V_O defect in the interface region of a-La2O3 on a-HfO2, interface 1, depth 0.5 Å into a-HfO2, CN(Hf) = 2, CN(La) = 2 by TASK (remark: one site in one model; shallow levels aren't counted; a lower structure may be missing) -> stable charge state q at EF = EV (amorphous La2O3) 2 e, q(EF = E_CBM), a-La2O3 -2 e
V_O defect in the interface region of a-La2O3 on a-SiO2, interface 1, depth 0.3 Å into a-SiO2, CN(La) = 2, CN(Si) = 1 by hybrid DFT (HSE06) (remark: one site in one model; shallow levels aren't counted) -> stable charge state q at EF = EV (amorphous La2O3) 2 e, q(EF = E_CBM), a-La2O3 0.00 e